Task: estimate the r2SCAN meta-GGA result for an O atom (bonded to 2 In and 1 Ga; 3.48 Å from the defect) at interstitial H (charge -1; as a hydroxyl; nearest metals Zn at 2.6 Å, Zn at 2.7 Å, In at 2.7 Å, In at 2.9 Å and Zn at 3.4 Å) in amorphous form of InGaZnO4 (remark: such values missed their lab check; a learned potential made the glass; it may ionize in a larger cell; metals trap two of the electrons, and in HSE06 such forms are almost never as stable as charge +1).
Answer: quadrupole coupling C_Q of ¹⁷O 5.86 MHz and field-gradient asymmetry η 0.33

Task: estimate the r²SCAN with semicore states result for an O atom (bonded to 3 Ga at 1.84 to 1.95 Å) in amorphous In-Ga-Zn oxide (In:Ga:Zn = 1:4:1) (defect-free, quenched sample 2) (remark: such values missed their lab check; a learned potential made the glass).
Answer: quadrupole coupling C_Q of ¹⁷O 5.93 MHz

Task: estimate the LAK on r²SCAN geometries result for an O atom (bonded to 1 Ga and 2 Zn; 3.50 Å from the defect) at an O vacancy (charge +2; the missing O was bonded to 1 In and 3 Zn; nearest metals Zn at 1.9 Å, Zn at 2.1 Å, In at 2.2 Å, Zn at 2.5 Å and Zn at 3.6 Å) in amorphous In-Ga-Zn oxide (In:Ga:Zn = 1:1:4) (remark: such values missed their lab check; a learned potential made the glass).
Answer: quadrupole coupling C_Q of ¹⁷O 4.04 MHz

Q: What does HSE06 on r²SCAN geometries give for an O atom (bonded to 1 In, 1 Ga and 2 Zn; 2.48 Å from the defect) at an O vacancy (charge +2; the missing O was bonded to 1 Ga and 3 Zn; nearest metals Zn at 2.0 Å, Zn at 2.5 Å, Zn at 2.7 Å, Ga at 2.8 Å and Ga at 3.1 Å) in non-crystalline In–Ga–Zn oxide with [In]:[Ga]:[Zn] = 1:3:6 (remark: such values missed their lab check; a learned potential made the glass; includes a lasting rearrangement of the glass; the sign means little, as η is near 1)?
A: The quadrupole coupling C_Q of ¹⁷O is 1.74 MHz.

Task: estimate the r2SCAN meta-GGA result for an O atom (bonded to 1 In, 1 Ga and 1 Zn; 1.55 Å from the defect) at interstitial H (charge +1; as a hydroxyl; nearest metals Ga at 2.3 Å, Zn at 2.5 Å, In at 2.7 Å, Ga at 2.7 Å and Zn at 2.8 Å) in non-crystalline In–Ga–Zn oxide with [In]:[Ga]:[Zn] = 2:1:1 (remark: such values missed their lab check; a learned potential made the glass; the sign means little, as η is near 1).
Answer: quadrupole coupling C_Q of ¹⁷O -2.32 MHz and field-gradient asymmetry η 0.93

Task: estimate the r2SCAN meta-GGA result for an O atom (bonded to 1 In and 3 Zn; 3.89 Å from the defect) at interstitial H (charge +1; as a hydroxyl; nearest metals Zn at 2.5 Å, In at 2.6 Å, Zn at 2.6 Å, Zn at 2.6 Å and Zn at 2.6 Å) in amorphous In-Zn-O with In:Zn = 1:3 (remark: such values missed their lab check; a learned potential made the glass).
Answer: quadrupole coupling C_Q of ¹⁷O 3.15 MHz and field-gradient asymmetry η 0.37

Q: What does HSE06 on r²SCAN geometries give for an O atom (bonded to 1 In, 1 Ga and 1 Zn at 1.85 to 2.15 Å) in amorphous In-Ga-Zn oxide (In:Ga:Zn = 1:2:1) (defect-free, quenched sample 1) (remark: such values missed their lab check; a learned potential made the glass)?
A: The quadrupole coupling C_Q of ¹⁷O is 6.03 MHz.

Q: What does HSE06 on r²SCAN geometries give for an O atom (bonded to 1 In and 2 Ga; 2.61 Å from the defect) at interstitial H (charge +1; as a hydroxyl; nearest metals Ga at 2.4 Å, Ga at 2.4 Å, Ga at 2.7 Å, Ga at 2.8 Å and Ga at 3.0 Å) in amorphous In-Ga oxide (In:Ga = 1:2) (remark: such values missed their lab check; a learned potential made the glass; includes a lasting rearrangement of the glass)?
A: The quadrupole coupling C_Q of ¹⁷O is 5.31 MHz.

Q: What does LAK on r²SCAN geometries give for an O atom (bonded to 2 In, 1 Ga and 1 Zn; 3.19 Å from the defect) at an O vacancy holding one H (charge +1; as H on metal; the missing O was bonded to 1 In and 2 Ga; nearest metals Ga at 2.0 Å, In at 2.0 Å, Ga at 2.4 Å, Ga at 3.5 Å and Zn at 3.5 Å) in non-crystalline In–Ga–Zn oxide with [In]:[Ga]:[Zn] = 2:3:1 (remark: such values missed their lab check; a learned potential made the glass)?
A: The quadrupole coupling C_Q of ¹⁷O is -2.77 MHz.

Q: What does HSE06 on r²SCAN geometries give for an O atom (bonded to 3 Ga; 4.00 Å from the defect) at interstitial H (charge +1; as a hydroxyl; nearest metals Ga at 2.4 Å, Zn at 2.4 Å, Zn at 2.4 Å, Zn at 2.7 Å and Zn at 2.9 Å) in amorphous Ga-Zn-O with Ga:Zn = 1:2 (remark: such values missed their lab check; a learned potential made the glass; includes a lasting rearrangement of the glass)?
A: The quadrupole coupling C_Q of ¹⁷O is 5.81 MHz.

Q: What does r2SCAN meta-GGA give for an O atom (bonded to 2 In and 2 Zn; 3.50 Å from the defect) at an O vacancy (charge +2; the missing O was bonded to 2 In and 1 Zn; nearest metals Zn at 2.0 Å, In at 2.4 Å, In at 2.6 Å, In at 3.1 Å and Zn at 3.1 Å) in non-crystalline In–Ga–Zn oxide with [In]:[Ga]:[Zn] = 4:2:3 (remark: such values missed their lab check; a learned potential made the glass)?
A: The quadrupole coupling C_Q of ¹⁷O is 2.25 MHz and the field-gradient asymmetry η is 0.72.

Q: What does HSE06 on r²SCAN geometries give for an O atom (bonded to 3 In; 3.65 Å from the defect) at an O vacancy (charge +2; the missing O was bonded to 4 In; nearest metals In at 2.1 Å, In at 2.3 Å, In at 2.6 Å, In at 2.7 Å and Zn at 3.0 Å) in amorphous In-Zn-O with In:Zn = 1:1 (remark: such values missed their lab check; a learned potential made the glass; includes a lasting rearrangement of the glass)?
A: The quadrupole coupling C_Q of ¹⁷O is 6.20 MHz.

Task: estimate the HSE06 on r²SCAN geometries result for an O atom (neighbours Ga at 1.85 Å (which has 4 O), Ga at 1.86 Å (4 O), In at 2.30 Å (6 O); 2.38 Å from the defect) at an O vacancy (charge 0; the missing O was bonded to 1 In and 3 Ga; nearest metals Ga at 1.4 Å, Ga at 1.5 Å, Ga at 2.4 Å, In at 2.4 Å and Ga at 3.2 Å) in non-crystalline In–Ga–Zn oxide with [In]:[Ga]:[Zn] = 1:3:2 (remark: such values missed their lab check; a learned potential made the glass).
Answer: quadrupole coupling C_Q of ¹⁷O 6.00 MHz and field-gradient asymmetry η 0.46

Task: estimate the LAK on r²SCAN geometries result for an O atom (bonded to 2 Ga and 1 Zn; 2.63 Å from the defect) at interstitial H (charge -1; as a hydroxyl; nearest metals Ga at 2.4 Å, Ga at 2.6 Å, Ga at 2.6 Å, Ga at 2.8 Å and Zn at 2.8 Å) in amorphous Ga-Zn-O with Ga:Zn = 5:1 (remark: such values missed their lab check; a learned potential made the glass; it may ionize in a larger cell; metals trap two of the electrons, and in HSE06 such forms are almost never as stable as charge +1; includes a lasting rearrangement of the glass).
Answer: quadrupole coupling C_Q of ¹⁷O 4.97 MHz

Task: estimate the LAK on r²SCAN geometries result for an O atom (bonded to 2 Ga and 1 Zn at 1.84 to 1.99 Å) in amorphous Ga-Zn-O with Ga:Zn = 2:1 (quenched, defect-free, sample ID 1) (remark: such values missed their lab check; a learned potential made the glass).
Answer: quadrupole coupling C_Q of ¹⁷O 5.14 MHz

Task: estimate the LAK on r²SCAN geometries result for an O atom (bonded to 3 In; 3.13 Å from the defect) at an O vacancy holding one H (charge +1; as H on metal; the missing O was bonded to 4 In; nearest metals In at 1.8 Å, In at 2.6 Å, In at 2.6 Å, In at 3.6 Å and In at 3.6 Å) in amorphous form of In2O3 (remark: such values missed their lab check; a learned potential made the glass; includes a lasting rearrangement of the glass).
Answer: quadrupole coupling C_Q of ¹⁷O 4.25 MHz